Computed values

At the r²SCAN level, Ni$_{\mathrm{V}}$ (7-fold site) in V$_{5}$S$_{4}$ [#87] (substitution level 1/15) shows an a-axis lattice constant of 8.894 angstrom, a cell length c of 3.197 angstrom, an average distance from the dopant site to its 7 nearest neighbors of 2.467 angstrom and a volumetric strain based on volume per atom of 0.116 %. According to r²SCAN, Zn substituting for Ag (next to 3 Ag, 12 Au and 1 Sr) in SrAu8Ag3 [Cm] (1 in 9) has an a-axis lattice constant of 9.561 angstrom, a length of lattice vector b of 5.529 angstrom, a cell length c of 9.641 angstrom, an average distance from the dopant site to its 16 nearest neighbors of 3.409 angstrom and a volumetric strain based on volume per atom of 0.428 %. At the r²SCAN level, SrCuGa2Al [I-4m2] shows an a-axis lattice constant of 4.247 angstrom and a cell length c of 10.93 angstrom. At the r²SCAN level, Ga substituting for B in Mg2Ir5B2Ge [P4/mbm] (1 in 8) shows an a-axis lattice constant of 9.451 angstrom, a cell length c of 2.963 angstrom, an average distance from the dopant site to its 6 nearest neighbors of 2.361 angstrom and a volumetric strain based on volume per atom of 2.434 %. At the r²SCAN level, Sb$_{\mathrm{Se}}$ in Co$_{2}$NiSe$_{4}$ [#141] (substitution level 1/16) shows an a-axis lattice constant of 6.973 angstrom, a cell length c of 9.858 angstrom, an average distance from the dopant site to its 4 nearest neighbors of 2.505 angstrom and a volumetric strain based on volume per atom of 1.077 %. At the GGA-PBEsol level, Ca$_{\mathrm{Ba}}$ in Ga$_{3}$Au$_{4}$Ba$_{2}$Sb [#21] (substitution level 1/6) shows an a-axis lattice constant of 6.583 angstrom, a length of lattice vector b of 6.608 angstrom, a cell length c of 10.48 angstrom, an average distance from the dopant site to its 18 nearest neighbors of 3.533 angstrom and a volumetric strain based on volume per atom of -1.346 %. At the r²SCAN level, Cd substituting for Pd (site 1 of 2) in NbWPd2Si2 [P21/m] (1 in 8) shows an a-axis lattice constant of 6.430 angstrom, a length of lattice vector b of 3.705 angstrom, a cell length c of 7.547 angstrom, an average distance from the dopant site to its 4 nearest neighbors of 2.594 angstrom and a volumetric strain based on volume per atom of 1.677 %. According to r²SCAN, TaHfN [#129] has an a-axis lattice constant of 3.306 angstrom, a mass per unit volume of 14.67 g/cc, an average nearest-neighbor distance ⟨d$_{NN}$⟩ of 2.155 angstrom and a mean nearest-neighbor distance d$_{NN}$(Ta) of 2.143 angstrom.